Computed values

crystal & case & theory & remark & ΔE_vac relative to the adsorbate-free surface [eV] \\
\hline
clean α-Al2O3(0001) surface & intact adsorbed Hf(NEtMe)4, θ = 0.73 nm⁻² & r²SCAN on r²SCAN+rVV10 geometries & - & -0.62 \\
α-cristobalite SiO2(101) surface with 4.9 single silanol groups per nm² & adsorbed product of the step O-Hf(NEt2)3* → O-Hf(NHEt)(NEt2)2* + CH2=CH2 (earlier: Hf(NEt2)4 binds at O-H and loses NEt2 as HNEt2), θ = 0.61 nm⁻² & r²SCAN on r²SCAN+rVV10 geometries & the product may have lower forms & -0.49 \\
(0001) face of AlN with three quarters of its outermost aluminum atoms bound to NH2 and the remainder to NH3 & reacted HBr (split into Br (with no bond to the surface) and H (on N)), θ = 1.00 nm⁻² & r²SCAN on r²SCAN+rVV10 geometries & the slab has an unscreened polarization field; other products may be lower & 1.88 \\
bare monoclinic HfO2(-111) & reacted Si2H6 (split into SiH3 (on O) and SiH3 (on Hf)), coverage 0.76 per nm² & r²SCAN on r²SCAN+rVV10 geometries & other products may be lower & -0.03 \\
bare Si(100), with buckled dimers (p(2×2)) & reacted HF (split into F (on Si) and H (on Si)), coverage 0.85 per nm² & r²SCAN on r²SCAN+rVV10 geometries & other products may be lower & 0.11 \\
a-Si3N4 surface at coverages of 4.3 nm⁻² for NH2 and 4.3 nm⁻² for NH & reacted hexafluoroacetylacetone (enol) (split into C5HF6O2 (with no bond to the surface) and H (on N)), θ = 0.86 nm⁻² & r²SCAN on r²SCAN+rVV10 geometries & one small patch, and a learned potential made the glass; the surface is metastable, as it has a lower form; other products may be lower & 1.19 \\
GaN(10-10) surface with every topmost Ga capped by one NH2 and every topmost N by one H & adsorbed product of the step N-H* + SiMe3(NMe2) → N-SiMe3* + HNMe2, θ = 1.01 nm⁻² & r²SCAN on r²SCAN+rVV10 geometries & the product may have lower forms & 0.10 \\
amorphous InGaZnO4 with 6.9 OH per nm² & intact adsorbed AlMe3, coverage 0.86 per nm² & r²SCAN on r²SCAN+rVV10 geometries & one small patch, and a learned potential made the glass; the surface is metastable, as it has a lower form; at best metastable, as a reacted form is lower & 0.57 \\